Computed values

PBE gives FeCo2Pd (P4mm) (+2.4% equibiaxial strain in (110)) a lattice constant a of 2.628 Å, a unit-cell parameter c of 7.290 Å, a density ρ of 9.254 g/cm^3, a ⟨dNN⟩ of 2.489 Å, a distance from iron to the closest atom in its first coordination shell of 2.515 Å and a longest Fe bond length in the first coordination shell of 2.752 Å.